wurtzite ZnO [P63mc], Sb on Zn's site, charge +1, no free-carrier scattering, 1e20 defects/cm³, averaged over directions / HSE06 (partly with r2SCAN force constants) + T-matrix and Boltzmann transport (remark: the same calculation in r2SCAN missed its lab check on dopants that give free carriers; the defect's scattering is probably a little low) / LTC at 300 K with the defect modelled solely by changes in interatomic force constants: 23.6 W m-1 K-1
oxygen vacancy in amorphous In–Ga–Zn–O (In:Ga:Zn = 3:1:2), structure 4, 168 atoms per cell / DD-PBE0 + transition-state theory with r2SCAN prefactors (remark: a learned potential made the glass; not checked against measurements; corrected for the glass's own relaxation) / log10 of the effective defect diffusivity in cm²/s at 100 °C, Fermi level at the conduction band minimum, including trapping at charge 0: -26.0 / log10 of the effective defect diffusivity in cm²/s at 200 °C, Fermi level at the conduction band minimum, including trapping at charge 0: -20.6 / log10 of the effective defect diffusivity in cm²/s at 300 °C, Fermi level at the conduction band minimum, including trapping at charge 0: -17.1 / log10 of the effective defect diffusivity in cm²/s at 400 °C, Fermi level at the conduction band minimum, including trapping at charge 0: -14.7
single silver atom on the (111) face of copper / r2SCAN+rVV10 / shortest interatomic distance to Cu at the top of the lowest hopping barrier: 2.48 angstrom / vertical distance above the clean surface's outermost atom at the saddle of the minimum-barrier hop: 2.04 angstrom / Bader charge at the saddle point of the lowest-barrier hop: 0.03 e / absolute Hirshfeld spin moment of the adatom at the saddle point of the easiest hop: 0.00 μB
SiCl2(ads) → SiCl(ads) + Cl(ads) on the Ni(111) surface / harmonic transition-state theory on rev-vdW-DF2 (remark: this method missed its lab check on barriers) / log10(k1/s⁻¹), forward step, T = 200 °C: 11.2 / log10(k1/s⁻¹), forward step, T = 300 °C: 11.4 / log10(k1/s⁻¹), forward step, T = 400 °C: 11.5 / log10(k_rev/s⁻¹) at 300 °C, per site at unit coverages: 6.8 / log10 of the reaction probability per gas-surface collision at 300 °C: 0.0
TiF(H2O)5²⁺ (aq), octahedral, S = 1/2 / ωB97M-V/SMD//B3LYP-D4 with no outer waters / ε_HOMO: -9.443 eV / LUMO level (possibly a diffuse orbital): 0.315 eV / continuum solvation energy: -1026.8 kJ mol⁻¹ / magnitude of the dipole moment with the center of mass as origin: 13.45 D
otherwise hydrogen-covered silicon (001)-(2×1) surface, reaction GeH2* → Ge* + H2(g) (elimination from an adsorbed fragment; the group's H leaves with one of its own H atoms) bridging neighbouring atoms of two dimers in one row (Si and Si), surface cell area 2.36 nm² / ωB97M-V//r2SCAN+rVV10 with a CCSD(T) cluster correction (remark: not checked against measurements) / reaction energy ΔEr to the isolated products: 0.71 eV / energy of reaction to the adsorbed products (desorption not included): 0.68 eV / desorption energy E_des (gaseous product): 0.03 eV
NF2⁺ + H dissociation pathway of isolated NHF2⁺ / ωB97M-V//ωB97X-D3(BJ) (remark: not checked against measurements) / fragmentation energy at 0 K: 3.50 eV
bixbyite In2O3 [Ia-3], Mg on In's site, charge 0, spin 1/2, on the In site with 6 O at a mean 2.19 Å, about C2 symmetry, nucleus: In with 6 O at 2.12 to 2.24 Å, 4.99 Å from the atom with the most spin, mean of 2 alike / PBEsol on HSE06 geometries (remark: a lower, rearranged state exists) / ¹¹⁵In nuclear quadrupole coupling constant: -120 MHz / Voronoi atomic spin population ρ: 0.000 electrons
gaseous WF5(OH)⁻, doublet, anion of: pentafluoro(hydroxo)tungsten / ωB97X-D3(BJ) / θ_max(F–W–O): 179 °
amorphous indium-zinc oxide (1:3 In:Zn), In atom (bonded to 5 O and 1 H; to 6 O without the defect; 1.93 Å from the defect) at an O vacancy holding one H (charge +1; as H on metal; the missing O was bonded to 2 In and 2 Zn; nearest metals In at 2.1 Å, Zn at 2.2 Å, In at 2.5 Å, Zn at 2.7 Å and Zn at 2.7 Å) / LAK on r2SCAN geometries (remark: such values missed their lab check, which had only other elements; a learned potential made the glass) / ¹¹⁵In quadrupole coupling C_Q (eQV_zz/h): 138 MHz
SiI3OCH3(ads) → SiI2OCH3(ads) + I(ads) on Si-terminated TaSi2(10-12) / rev-vdW-DF2 (remark: not checked against measurements; the surface itself rearranges) / energy change of the surface reaction, each species adsorbed on its own: -1.79 eV
a-In–Ga–Zn–O with cation ratio In:Ga:Zn = 1:1:2, O atom (neighbours Zn at 1.98 Å (which has 4 O), In at 2.13 Å (4 O), In at 2.26 Å (6 O), In at 2.34 Å (5 O); 2.13 Å from the defect) at an O vacancy holding one H (charge 0; as H on metal; the missing O was bonded to 1 In, 1 Ga and 2 Zn; nearest metals Zn at 1.9 Å, Ga at 2.0 Å, In at 2.1 Å, Zn at 2.3 Å and Zn at 3.4 Å) / HSE06 on r2SCAN geometries (remark: not checked against measurements; a learned potential made the glass; it may ionize in a larger cell; this form is never the stable one in HSE06) / contact hyperfine parameter for O-17: -66.6 MHz / smallest-magnitude principal value of the ¹⁷O hyperfine tensor: -54.3 MHz / intermediate-magnitude ¹⁷O A-tensor principal component: -54.5 MHz / principal ¹⁷O hyperfine coupling constant of largest magnitude: -91.1 MHz
hydrogenation of the surface acac ligand to Hacac* by NH3*, leaving NH2*, on Mo(110), Hacac: acetylacetone (enol), acac: acetylacetonate / harmonic transition-state theory on optB88-vdW//rev-vdW-DF2 (remark: the same calculation in rev-vdW-DF2 missed its lab check on barriers; the barrier may be too low, as DFT didn't follow the whole path) / log10 of the forward rate coefficient in s⁻¹ per surface site at 200 °C, for unit coverages of the reactants: 0.8 / log10 of the forward rate coefficient in s⁻¹ per surface site at 300 °C, for unit coverages of the reactants: 2.7 / log10 of the forward rate coefficient in s⁻¹ per surface site at 400 °C, for unit coverages of the reactants: 4.0 / log10(k_rev/s⁻¹) at 300 °C, per site at unit coverages: 8.6
HfCp(NMe2)3 adsorbed on TiN(111), with a full layer of NH in the places of the next N, coverage 0.68 per nm², intact / vdW-DF2 (remark: not checked against measurements; an idealized termination) / E_ads (negative for stable adsorption): -0.72 eV
an isolated pair of neutral V and W atoms, lowest electronic state found, relative to the separate atoms / scalar-relativistic CCSD(T) (remark: not checked against measurements; lacks spin-orbit coupling, which matters here) / pair interaction energy at an interatomic distance of 1.1 Å: 69.71 eV / pair interaction energy at an interatomic distance of 1.2 Å: 38.84 eV / pair interaction energy at an interatomic distance of 1.3 Å: 20.15 eV / pair interaction energy at an interatomic distance of 1.4 Å: 9.138 eV / pair interaction energy at an interatomic distance of 1.5 Å: 2.954 eV / pair interaction energy at an interatomic distance of 1.6 Å: -0.189 eV
amorphous InGaZnO4 of low density (4.75 g/cm³), In atom (bonded to 6 O; to 5 O without the defect; 2.81 Å from the defect) at interstitial H (charge +1; as a hydroxyl; nearest metals Zn at 2.4 Å, Ga at 2.5 Å, Ga at 2.6 Å, In at 2.8 Å and In at 3.0 Å) / LAK on r2SCAN geometries (remark: such values missed their lab check, which had only other elements; a learned potential made the glass; includes a lasting rearrangement of the glass) / ¹¹⁵In quadrupole coupling C_Q (eQV_zz/h): 235 MHz
a free-standing (211) film of 5 cation layers cut from antipolar orthorhombic (Pbca) HfO2, indexed on a 10.0 × 5.2 × 5.0 Å cell, at +3% biaxial strain, bare / one-shot HSE06 on r2SCAN+rVV10 orbitals and geometries (remark: this method missed its lab check; the k-mesh can miss a band edge) / ionisation potential from the bulk valence band maximum at the higher-vacuum-level face: 8.23 eV / ionization energy from the bulk VBM at the surface with the lower vacuum level: 7.53 eV
gaseous SnH2(OMe)2, name: dihydridodimethoxotin / ωB97M-V//ωB97X-D3(BJ) / Sn 5p character of the added electron's orbital in the geometry-optimised anion: 46 % / O 2p character of the added electron's orbital in the geometry-optimised anion: 24 % / Sn 5s character of the added electron's orbital in the geometry-optimised anion: 18 % / H 1s character of the added electron's orbital in the geometry-optimised anion: 5 % / rms radius of the anion orbital holding the extra electron after geometry relaxation: 2.0 angstrom
a-In–Ga–Zn–O with cation ratio In:Ga:Zn = 1:3:6, Zn atom (bonded to 4 O and 1 H; to 4 O without the defect; 2.06 Å from the defect) at interstitial H (charge -1; as H on metal; nearest metals Ga at 1.6 Å, Zn at 2.0 Å, Zn at 2.1 Å, Zn at 3.2 Å and Zn at 3.3 Å) / LAK on r2SCAN geometries (remark: such values missed their lab check; a learned potential made the glass; usually not the lowest form at this charge) / C_Q(⁶⁷Zn): -11.7 MHz
(100) face of Cu2O with 5.6 bridging OH groups per square nanometer, as a model of natively oxidized copper, against amorphous SiO2 with 4.1 OH groups per square nanometer, initial uptake of trimethylaluminium with no inhibitor, precursor gas at 10 Pa / transition-state theory on rev-vdW-DF2//r2SCAN+rVV10 (no better than guessing on published processes) (remark: this method missed its lab check on sticking probabilities; first steps on ideal surfaces, not a film's selectivity; one patch of a glass that a learned potential made; the slab has a lower form; this approach missed its lab check on selectivity) / log₁₀(r(oxidised Cu)/r(SiO2)), T = 150 °C: 0.0 / log₁₀(r(oxidised Cu)/r(SiO2)), T = 250 °C: 0.0 / log₁₀(r(oxidised Cu)/r(SiO2)), T = 350 °C: -0.1
isolated Be⁰–Cd⁰ atom pair, most stable electronic state found within the spin-unrestricted approach / scalar-relativistic r2SCAN / ⟨S^2⟩ at 1.5 Å separation: 2.02 / ⟨S^2⟩ at 1.6 Å separation: 2.02 / ⟨S^2⟩ at 1.8 Å separation: 2.02 / ⟨S^2⟩ at 2 Å separation: 0.22 / ⟨S^2⟩ at 2.2 Å separation: 0.19 / ⟨S^2⟩ at 2.4 Å separation: 0.10
hydroxylated α-Al2O3(0001) surface with 15.3 bridging OH groups per nm², N atom (in C9H24HfN3; bonded to 2 C and Hf; one of 3 alike) of the adsorbed product of the step O-H* + Hf(NEtMe)4 → O-Hf(NEtMe)3* + HNEtMe, coverage = 0.73/nm2 / PBEsol ΔSCF on r2SCAN+rVV10 geometries (remark: its lab check passed, but had no case like this; the product may have lower forms) / N 1s binding energy (referenced to the vacuum level of the adsorbate-free surface, calibrated to one measured line): 401.42 eV
V_O–F complex near the a-Al2O3/a-InGaZnO4 interface, d_int = 6.6 Å (in a-InGaZnO4, from interface #2) / HSE06 (remark: one site in one model; a lower structure may be missing; not checked against measurements) / binding energy versus interstitial F 6.3 Å into amorphous InGaZnO4, positive if bound, p-type limit with EF at the a-InGaZnO4 VBM: -1.30 eV / EB, positive when bound, relative to interstitial F 6.3 Å deep in amorphous InGaZnO4, EF at the centre of the amorphous InGaZnO4 gap: 1.33 eV
hexagonal LaMg4Cu [P-62m, No. 189], crystal structure from r2SCAN / HSE06 + Boltzmann transport with a constant mean free path (remark: not checked against measurements) / three-axis average of the transverse orbital MR at a field-mean free path product of 100 T nm: 4.4 % / three-axis average of the transverse orbital MR at a field-mean free path product of 1000 T nm: 87 % / three-axis-averaged longitudinal orbital magnetoresistance at Bλ = 100 T·nm: 2.5 % / three-axis-averaged longitudinal orbital magnetoresistance at Bλ = 1000 T·nm: 37 %